Simulation summary

gas-phase reaction MoO2Br2 + cyclo[NHSiH2NHSiH2] → MoO2(cyclo[NSiH2NHSiH2])Br + HBr, second reactant: a molecular model of a silazane ring of two Si; surface modeled: silicon nitride by transition-state theory with Eckart tunneling on PBE0-D3(BJ)//ωB97X-D3(BJ) (remark: not checked against measurements; a structure keeps a stray imaginary mode) → log10 k_HPL at 100 °C (k in cm³/molecule/s) -20.3, log10 k_HPL at 200 °C (k in cm³/molecule/s) -19.2, log10 k_HPL at 300 °C (k in cm³/molecule/s) -18.5, log10 k_HPL at 400 °C (k in cm³/molecule/s) -17.9
MoO2Cl2 adsorbate on a clean RuAl(110) substrate, coverage 1.00 per nm², intact by vdW-DF2 (remark: the same calculation in r2SCAN+rVV10 missed its lab check; partly dissociated, with a bond stretched by over 18%; at best metastable, as a reacted form is lower in r2SCAN+rVV10) → E_slab+ads − E_slab − E_ads,free -1.92 eV
interstitial H2O (molecular or as 2 OH) in low-density amorphous InGaZnO4 (ρ = 5.24 g/cm³), at a site beside a void where it rests at charge 0 as two hydroxyls, with O bonded to Zn at 2.04 Å, In at 2.21 Å, Zn at 2.27 Å, and O bonded to Zn at 1.98 Å, In at 2.15 Å, Fermi level at the conduction band minimum, against water vapour by r²SCAN (remark: a learned potential made the glass; not checked against measurements, and a related check on crystals missed; without dispersion; one site in one model) → formation energy of the defect in the 0 charge state -1.35 eV
amorphous SiO2 with 4.1 OH per nm², reaction O-[C4H12NSi]* + MoCl5 → O-MoCl4* + [C4H12NSi]Cl at a full inhibitor layer of bis(dimethylamino)dimethylsilane (bound by SiMe2(NMe2)2 + H* → SiC4H12N* + C2H7N; 2.1 per nm²), 1.45 nm² cell, gas at 10 Pa by transition-state theory on rev-vdW-DF2//r2SCAN+rVV10 (remark: not checked against measurements; one patch of a glass that a learned potential made; the slab has a lower form; with estimated vibrations) → base-10 logarithm of the unimolecular rate constant from the adsorbed state in s⁻¹ at 400 °C -7.2
the reaction cyclo[C(CCH)CCHCHCH]* → cyclo[C(C)CCHCHCH]* + CH* on Ni/Si-terminated NiSi(111) by rev-vdW-DF2 (remark: this method missed its lab check; a much lower path may exist) → Ea from the adsorbed reactant 2.06 eV
hafnium(III) nitride (space group Fm-3m, No. 225), neutral hafnium vacancy defect, removed Hf referred to the pure element by r2SCAN+rVV10 on rescaled r2SCAN geometries (remark: not checked against measurements) → defect formation energy 1.57 eV
cerium-doped Pca2_1 HfO2 (12.5% of cation sites) with the dopants filling neighbouring cation planes perpendicular to the polar c axis successively, stress-free, Hf28Ce4O64 cell, uniform polarization reversal through the tetragonal structure by GGA-PBEsol (remark: the same calculation in r2SCAN+rVV10 missed its lab check; real films switch at far lower fields) → forward-switching intrinsic Ec, from the steepest gradient of the energy–polarization path 12.1 MV/cm, intrinsic coercive field from the maximum slope of the switching path, backward 12.0 MV/cm
β-trisilicon tetranitride, nitrogen-site carbon paired with nitrogen-site carbon, charge 0, on the N site with 3 Si at 1.73 Å, atom: C with 1 C at 1.70 Å and 3 Si at 1.88 Å, part of the defect by PBEsol ΔSCF on r2SCAN geometries (remark: such values missed their lab check) → C 1s core-level binding energy shift relative to substitutional C on the Si site in charge state 0 -5.64 eV
clean (001) surface of C54-TiSi2, reaction [CH3O]* + Ru(tmm)(CO)3 → [CH3O]Ru(tmm)(CO)2* + CO (Ru(tmm)(CO)3 = tricarbonyl(trimethylenemethane)ruthenium) at a full inhibitor layer of trimethoxy(propyl)silane (bound by Si(nPr)(OMe)3 → SiC5H13O2* + CH3O*; 1.3 per nm²), 1.57 nm² cell, gas at 10 Pa by transition-state theory on r2SCAN+rVV10 (remark: not checked against measurements; a higher saddle may lie on the way; a spectator ligand has slipped on or left its metal; an unconfirmed saddle; other bonds change too; the by-product is still bonded; the separated products may be too high; the slab has a lower form; with estimated vibrations) → log10 of net reaction events per site per second at 150 °C, disregarding competing reactions -13.6, log10 of net reaction events per site per second at 250 °C, disregarding competing reactions -10.9, log10 of net reaction events per site per second at 350 °C, disregarding competing reactions -9.1
SiMe3Cl adsorbed on bare Si(100), with buckled dimers (p(2×2)), coverage 0.85 per nm², reacted: split into SiC3H9 (on Si) and Cl (on Si), 1 Si-Cl bond opened by ωB97M-V//r2SCAN+rVV10 (remark: the same calculation in r2SCAN+rVV10 missed its lab check; other products may be lower) → reaction energy for chemisorption from the gas, with reaction at the surface (negative = exothermic) -2.47 eV
non-crystalline In-Ga oxide of metal composition In:Ga = 1:1, O atom (bonded to 3 In; 3.92 Å from the defect) at interstitial H (charge -1; as H on metal; nearest metals In at 1.8 Å, Ga at 2.3 Å, Ga at 2.9 Å, In at 3.0 Å and Ga at 3.2 Å) by HSE06 on r2SCAN geometries (remark: such values missed their lab check; a learned potential made the glass; usually not the lowest form at this charge) → nuclear quadrupole coupling constant C_Q of ¹⁷O 6.16 MHz
clean TiN(100) surface, reaction HBpin → C6H12BO2* + H* (by C-H scission, on the surface's metal atoms; HBpin = pinacolborane), 1.16 nm² cell by r2SCAN+rVV10 → Bader atomic charge of the C atom taking part in the reaction, at the transition state -0.27 e, Bader atomic charge of the H atom taking part in the reaction, at the transition state -0.23 e
an isolated pair of neutral Ir and Pt atoms, lowest electronic state found, positive if the Pt end is positive by scalar-relativistic r2SCAN → electric dipole moment at an internuclear distance of 1.6 Å -0.05 D, electric dipole moment at an internuclear distance of 1.8 Å 0.06 D, electric dipole moment at an internuclear distance of 2 Å -0.07 D, electric dipole moment at an internuclear distance of 2.2 Å -0.50 D
a free-standing (011) film of 8 cation layers cut from polar orthorhombic (Pca21) HfO2, polar axis c, with 1 × (F⁻ added on the positive face and H⁺ added on the negative face) per 37 Å² cell by r2SCAN+rVV10 (remark: not checked against measurements) → ECN of cation layer 1 from the P+ surface 5.5, ECN of cation layer 2 from the P+ surface 6.5, ECN of cation layer 3 from the P+ surface 6.8, ECN of cation layer 4 from the P+ surface 6.7, ECN of cation layer 5 from the P+ surface 6.8, ECN of cation layer 6 from the P+ surface 6.7
disilicon dinitride oxide (space group Cmc21, No. 36), nitrogen-site carbon paired with a nitrogen vacancy defect, charge +3, spin 1/2, about C1 symmetry, nucleus: O with 2 Si at 1.62 to 1.63 Å, 2.79 Å from the atom with the most spin by HSE → PAW-sphere p spin population of the atom 0.020 electrons
Ga2O3 in the amorphous phase, O atom (bonded to 3 Ga; 3.17 Å from the defect) at an O vacancy holding two H (charge +2; as one H on metal and a hydroxyl; the missing O was bonded to 3 Ga; nearest metals Ga at 1.8 Å, Ga at 1.9 Å, Ga at 2.2 Å, Ga at 2.8 Å and Ga at 2.9 Å) by LAK on r2SCAN geometries (remark: such values missed their lab check; a learned potential made the glass; the sign means little, as η is near 1) → nuclear quadrupole coupling constant C_Q of ¹⁷O 5.16 MHz
one chlorine atom substituting for nickel in the uppermost plane of the nickel-terminated (100) face of delta-Ni2Si, axes b < a < c, Cl relaxes off the site by RPBE on rescaled rev-vdW-DF2 geometries (remark: the same calculation in rev-vdW-DF2 missed its lab check on pure metals; the clean slab may be magnetic; metastable, as the impurity lies lower away from the site) → energy to replace nickel with chlorine, using ferromagnetic solid nickel and gas-phase HCl minus ½ H2 as reservoirs -0.10 eV
adlayer of atomic Mo on Mo/N-terminated β-Mo2N(001), 1.08 nm² cell by optB88-vdW//rev-vdW-DF2 (remark: not checked against measurements; the surface itself rearranges; at best metastable in rev-vdW-DF2; lies above a mixture of thinner and denser layers in rev-vdW-DF2) → mean formation energy per adsorbate under Mo-rich conditions (μ_Mo of the bulk solid) at 9.3 nm⁻² 0.93 eV
gas-phase dissociative ionization e⁻ + Ta(SiMe3)Cl4 → TaCl4 + SiMe3⁺ + 2 e⁻ by r2SCAN-D4//ωB97X-D3(BJ) (remark: not checked against measurements) → thermochemical threshold at 0 K 8.29 eV
SiC(ads) on Ir(211) by optB88-vdW//rev-vdW-DF2 (remark: the same calculation in rev-vdW-DF2 missed its lab check) → formation energy taking CH4(g), SiH4(g) and H2(g) as reference states -0.05 eV
ion-pair process e⁻ + InF3(C2H4) → [InF3]⁻ + [C2H4]⁺ + e⁻ (gas phase) by B2GP-PLYP-D3(BJ)//ωB97X-D3(BJ) (remark: not checked against measurements) → thermochemical threshold at 0 K 8.57 eV
GaAl7N8 (space group Cm, No. 8), aluminum-site tungsten, an ordered alloy, on the 4b site with 4 N neighbours at a mean 1.89 Å, with the pure elements as reservoirs by HSE (remark: a hybrid suits this metal reservoir poorly; not checked against measurements) → midgap formation energy 5.21 eV, defect charge state q (EF at midgap) 1 e, energy of formation for net charge +3 with the electron chemical potential at the VBM -1.20 eV, energy of formation for net charge +2 with the electron chemical potential at the VBM 0.36 eV, energy of formation for net charge +1 with the electron chemical potential at the VBM 2.59 eV, energy of formation for net charge 0 with the electron chemical potential at the VBM 6.52 eV
short-circuited metal-ferroelectric-metal capacitor of P4mm PbTiO3(001) with RuO2-terminated SrRuO3(001) as the metal, 17 cation planes thick, ending in PbO, cubic perovskite SrRuO3 strained to fit the film, abrupt single-domain model, with Ba in place of all the outermost cations at its top interface, polarized away from the top interface by PBEsol on r2SCAN+rVV10 geometries (remark: not checked against measurements; sensitive to spin; a band edge is near the Fermi level in r2SCAN+rVV10, so carriers may spill into the film; a band edge is near the Fermi level in r2SCAN+rVV10, so carriers may spill into the film in the reference capacitor) → top-interface n-type SBH change from its stoichiometric value 0.21 eV
lead zirconate titanate 50/50 (space group R3m, No. 160), zirconium-site germanium by DD-RSH-CAM (remark: this charge state isn't settled) → shortest Ge–O bond length, q = +4 1.81 angstrom, Ge off-site displacement, q = +4 0.22 angstrom, shortest Ge–O bond length, q = +2 1.72 angstrom, Ge off-site displacement, q = +2 0.62 angstrom, shortest Ge–O bond length, q = 0 1.82 angstrom, Ge off-site displacement, q = 0 0.21 angstrom
acac adsorbed on Ru(0001), acac: acetylacetonate by rev-vdW-DF2 → adsorbate net charge from Bader charge analysis -1.05 e, adsorption-induced work function change at a coverage of one adsorbate per 1.02 nm² -0.77 eV, largest harmonic frequency of the adsorbed species 3060 cm^-1
dissociation of adsorbed Ta(CH3)3Cl2 into Ta(CH3)3Cl* and Cl* on Al-terminated Al3Ta(110) by harmonic transition-state theory on RPBE//rev-vdW-DF2 (remark: an adsorbed state has a lower form, perhaps behind a barrier; the reactant is unbound in this method, so this means little) → log10 of the rate constant of the forward reaction in s⁻¹ at 200 °C 5.6, log10 of the rate constant of the forward reaction in s⁻¹ at 300 °C 6.7, log10 of the rate constant of the forward reaction in s⁻¹ at 400 °C 7.4
TaCl5 adsorbed on amorphous Al2O3 with 7.2 F per nm², coverage 0.90 per nm², intact by HSE06-D3//r2SCAN+rVV10 (remark: not checked against measurements; one small patch, and a learned potential made the glass; the surface is metastable, as it has a lower form; a bond of the surface opens) → E_slab+ads − E_slab − E_ads,free -1.67 eV
Y2ReC2 (space group Pnma, No. 62), r2SCAN structure, axes b < a < c by r2SCAN + SOC + Boltzmann transport with a constant mean free path (remark: not checked against measurements) → three-axis-averaged transverse orbital Δρ/ρ(0) at Bℓ = 100 T nm (ℓ the mean free path) 2.2 %, three-axis-averaged transverse orbital Δρ/ρ(0) at Bℓ = 1000 T nm (ℓ the mean free path) 47 %, longitudinal orbital magnetoresistance Δρ/ρ at Bℓ = 100 T nm, averaged over three axes 0.60 %, longitudinal orbital magnetoresistance Δρ/ρ at Bℓ = 1000 T nm, averaged over three axes 13 %
amorphous mixed oxide of indium, gallium and zinc in the atomic proportions 1:3:2, O atom (bonded to 1 In, 1 Ga and 2 Zn; 2.87 Å from the defect) at interstitial H (charge +1; as a hydroxyl; nearest metals Zn at 2.4 Å, Zn at 2.5 Å, In at 2.6 Å, Zn at 2.7 Å and Zn at 3.0 Å) by LAK on r2SCAN geometries (remark: such values missed their lab check; a learned potential made the glass) → nuclear quadrupole coupling constant C_Q of ¹⁷O 2.40 MHz
the intermediate in the aqueous cleavage of the Ge-Si bond of GeH3-SiH3 (a cluster model of SiGe) by OH⁻, 3 further explicit waters, etchant at 1 mol/L, direct path with no adduct; at this point: with the bond broken and a new group on the center by ωB97M-V/SMD//B3LYP-D4 → IAO charge on the central Ge atom 0.81 e, IAO-derived partial atomic charge on the Si being displaced -0.28 e, new-bond Ge–O Wiberg index 0.73
P42/nmc HfO2 containing 1.56% uncompensated V_O per O site, clamped to the polar phase's (111) plane at +2% biaxial strain, in its own lowest orientation, Hf32O63 cell by HSE06 on r2SCAN+rVV10 geometries (remark: not checked against measurements; the tetragonal cell is distorted, and is tetragonal only on average) → calculated energy band gap (counting any defect levels) 2.58 eV
Ge-doped polar orthorhombic (Pca2_1) ZrO2 with Ge on 3.12% of the cation sites and uncompensated vacancies on 1.56% of the O sites, stress-free, one quasi-random Zr31GeO63 cell, single domain, axis 1 the long one and 3 along the polarization as counted from fluorite by r²SCAN (remark: not checked against measurements) → piezoelectric stress coefficient e33 -1.49 C m⁻², piezoelectric stress coefficient e31 -1.87 C m⁻², piezoelectric stress coefficient e32 -1.91 C m⁻², piezoelectric stress coefficient e15 -0.38 C m⁻², piezoelectric stress coefficient e24 0.72 C m⁻²